DFT results

We ran DFT (LDA) on a 2D slab of In5Ga3Te4Se4 in Cm, No. 8 (1-layer-thick film) and found that its direction-averaged hole mass m_h (harmonic mean) is 0.798 m_e.
When hafnium-site vanadium (site 1 of 2) in Hf2Ti2S5Se3 in P3m1, No. 156 (1 of 8 replaced) is calculated with r²SCAN+D3(BJ), the substitution energy is 2.45 eV.
When a neutral yttrium-on-lanthanum antisite (Y_La) in LaYCo2 in Amm2, No. 38 (28 atoms per supercell, pure elements as reference) is calculated with DFT (r2SCAN), the energy of formation is -0.35 eV.
When TiVPt6 in P4/mmm, No. 123 is calculated with mBEEF, the average volume per atom is 14.4 Å³/atom.
We ran DFT (PBEsol) on Ti3In in Pmmn, No. 59 and found that its ΔH_f is -0.17 eV atom⁻¹.
When a neutral Sb-on-S antisite in Pd3Sb2S2 in I213 (28-atom cell, from the pure elements) is calculated with PET-OMAD-S (machine-learned potential), the energy of formation is 0.50 eV.
When ScTi2Al4 in I4/mmm, No. 139 is calculated with LAK, the density of electronic states g(E) within roughly 0.4 eV on either side of the Fermi level is 0.781 states/eV per atom.
When a neutral In vacancy (site 2 of 3) in In3AlN4 in Pmn21 (32-atom cell) is calculated with hybrid DFT (HSE06) (remark: doubtful: the moment doesn't fit the electron count, so bands are partly filled on this k-mesh), the calculated energy gap between occupied and unoccupied states is 0.000 eV, the total magnetic moment per cell is 2 μB and the largest atomic spin magnetic moment is 0.569 μB.
We ran r²SCAN+D4 on a neutral sodium vacancy (V_Na) (site 2 of 3) in Na3HgF6 in R3, No. 146 (cell size N_atoms = 30) (remark: doubtful: the average over energy may be far from the value at the Fermi level itself, and can even change the other way) and found that its density of electronic states g(E) within roughly 0.4 eV on either side of the Fermi level is 0.571 states/eV per atom.
When silicon-site germanium (Ge_Si) (9-fold site) in MgRh6Si4 in P-6m2, No. 187 (1 of 12 replaced) is calculated with hybrid DFT (HSE06) (remark: doubtful: it includes the strain energy of another functional's geometry), the substitution energy is 0.95 eV.
We ran DFT (r2SCAN) on the (10-10) surface of W2Fe3P in P63/mmc (12.3 Å film) and found that its surface formation energy is 2.89 J m-2.
When a (010)-oriented surface of Be2HgZnSe4 in Cm, No. 8 (slab thickness = 3.9 Å) is calculated with hybrid DFT (HSE06), the surface formation energy is 0.16 J m-2.
We ran PET-OMAD-S (machine-learned potential) on Al substituting for Cd (next to 1 S, 1 Se and 2 Te) in Cd4SSe2Te in Pma2 (1 in 16) and found that its substitution energy is -0.27 eV.
When a 2D slab of germanium(II) oxide (GeO) in Pca2_1, No. 29 (1-layer-thick film) is calculated with DFT (LDA), the IP is 5.79 eV.
We ran DFT (r2SCAN) on V2MoAl in P4_2/mmc, No. 131 and found that its unit-cell parameter a is 4.792 angstrom and its unit-cell edge length c is 4.944 angstrom.
We ran PET-OMat-S+D3(BJ) (machine-learned potential) on barium-site lead (Pb_Ba) (site 2 of 2) in Ba2BiNbO6 in C2/c, No. 15 (1 of 8 replaced) and found that its substitution energy is 3.93 eV.
When a (10-11)-oriented surface of calcium nitride (Ca3N2) in P-3m1, No. 164 (slab thickness = 17.8 Å) is calculated with DFT (PBEsol), the surface formation energy is 0.75 J m-2.
When copper-site zinc (Zn_Cu) in Cu2SnTe3 in Cm, No. 8 (1 of 10 replaced) is calculated with HSE12s, the density of electronic states g(E) within roughly 0.4 eV on either side of the Fermi level is 0.262 states/eV per atom.
We ran SevenNet-l3i5 (machine-learned potential) on arsenic-site phosphorus (P_As) (next to 3 Ga and 1 In) in InGaAs2 in Pmm2, No. 25 (1 of 12 replaced) and found that its substitution energy is -0.07 eV.
When a neutral molybdenum vacancy (V_Mo) in Fr2MoCl6 in Fm-3m, No. 225 (cell size N_atoms = 36) is calculated with r²SCAN+D3(BJ), the density of electronic states g(E) within roughly 0.4 eV on either side of the Fermi level is 0.697 states/eV per atom, the degree of spin polarisation around E_F is 68.17 %, the total magnetic moment per cell is 2.002 μB and the largest atomic spin magnetic moment is 0.866 μB.
When a (11-20)-oriented surface of Ba2SnTe3 in P-3m1, No. 164 (slab thickness = 11.9 Å) is calculated with HISS+SOC, the IP is 4.10 eV.
We ran BEEF-vdW on a neutral platinum vacancy (V_Pt) (site 4 of 4) in HfPt4Se9Te in P3m1, No. 156 (45 atoms per supercell, pure elements as reference) (remark: doubtful: it includes the strain energy of another functional's geometry) and found that its energy of formation is 2.97 eV.
When Fe2Al3 in I4/mmm, No. 139 is calculated with DFT (LDA), the density of electronic states g(E) within roughly 0.4 eV on either side of the Fermi level is 0.946 states/eV per atom and the largest atomic spin magnetic moment is 0.000 μB.
We ran MACE-MPA-0+D3(BJ) (machine-learned potential) on a neutral bromine vacancy (V_Br) in PdSe6Br2 in P-1, No. 2 (27 atoms per supercell, pure elements as reference) and found that its energy of formation is 2.00 eV.
We ran PET-OMAD-S (machine-learned potential) on a neutral phosphorus-on-indium antisite (P_In) (next to 3 As and 1 P) in In4Ga2PAs5 in C2, No. 5 (36 atoms per supercell, pure elements as reference) and found that its energy of formation is 1.74 eV.
When gold-site nickel (Ni_Au) in HfZr2PtAu2Al3 in Amm2, No. 38 (1 of 8 replaced) is calculated with hybrid DFT (HSE06), the density of electronic states g(E) within roughly 0.4 eV on either side of the Fermi level is 0.317 states/eV per atom.
We ran TM on Zr5Ni2 in C2/c and found that its density of electronic states g(E) within roughly 0.4 eV on either side of the Fermi level is 1.161 states/eV per atom.
We ran DFT (r2SCAN) on the (100) surface of Sr4Sb2O in I4mm (12.3 Å film) and found that its avg. NN distance r_NN is 2.800 angstrom, its distance between the top and bottom atomic planes of the slab is 10.57 angstrom and its minimum interatomic distance is 2.468 angstrom.
We ran r²SCAN+rVV10 on a 2D slab of HfZr2TiS8 in Pm, No. 6 (1-layer-thick film) and found that its IP is 6.57 eV.
We ran TM on a neutral tellurium vacancy (V_Te) (site 2 of 2) in Y8CuTe4Se3 in R-3m, No. 166 (32 atoms per supercell, pure elements as reference) (remark: doubtful: it includes the strain energy of another functional's geometry) and found that its energy of formation is 3.74 eV.
When a (010)-oriented surface of CsSnFBr2 in P2_1/m, No. 11 (slab thickness = 13.1 Å) is calculated with optB88-vdW (remark: doubtful: the cells may differ in a second way, such as a distortion that only some of them made, so their differences needn't come from the stated change), the conduction band minimum below the vacuum level is 2.23 eV.
We ran hybrid DFT (HSE06) on a neutral germanium vacancy (V_Ge) (site 1 of 7) in Sn2Ge7C3 in Cm, No. 8 (cell size N_atoms = 48) and found that its density of electronic states g(E) within roughly 0.4 eV on either side of the Fermi level is 0.135 states/eV per atom.